vdW-DF2 gives a sheet of MoReSe4 an electron work function of 4.7 eV.
DFT-PBEsol gives a 2D slab of WVSe4 an electron work function of 5.4 eV.
LAK predicts that a 2D slab of HfMoTe4 (+1.6% equibiaxial in-plane strain) (remark: doubtful: the cells may differ in a second way, such as a distortion that only some of them made, so their differences needn't come from the stated change) has an electron work function of 5.3 eV.
DFT (LDA) gives a 2D slab of GeIn2STe3 an electron work function of 5.2 eV.
DFT-PBEsol predicts that a 2D slab of VHfS2Se2 (uniaxial strain of -1% parallel to the shortest primitive vector) (remark: doubtful) has an electron work function of 5.4 eV.
rSCAN predicts that a 2D slab of MoReS2Se2 (remark: doubtful) has an electron work function of 4.9 eV.
PW91 gives a 2D slab of PdTaNbS6 (+4% equibiaxial in-plane strain) an electron work function of 5.7 eV.
DFT-PBEsol gives a sheet of Mn4Se3Te (-0.75% uniaxial strain along a shortest lattice vector) (remark: doubtful) an electron work function of 4.2 eV.
DFT-PBE predicts that a 2D slab of SnSeTe (remark: doubtful) has an electron work function of 5.0 eV.
DFT-PBEsol gives a sheet of ZrSnSe4 (-2.4% uniaxial strain in its plane, at right angles to a shortest lattice vector) an electron work function of 5.9 eV.
DFT-PBEsol predicts that a sheet of Ti4SeS7 (+0.75% uniaxial strain along a shortest lattice vector) has an electron work function of 5.7 eV.
LDA+SOC predicts that a 2D slab of NbWS2Se2 (remark: doubtful) has an electron work function of 5.7 eV.
DFT-PBEsol predicts that a sheet of HfSnSe4 has an electron work function of 5.9 eV.
BLYP gives a 2D slab of SnZrSe2Te2 (remark: doubtful) an electron work function of 5.4 eV.
PBE+D3(BJ) gives a 2D slab of C an electron work function of 4.4 eV.
HSE03 predicts that a sheet of FeI2 (+2.4% biaxial strain in its plane) (remark: doubtful: this k-mesh is coarse for a metal) has an electron work function of 5.3 eV.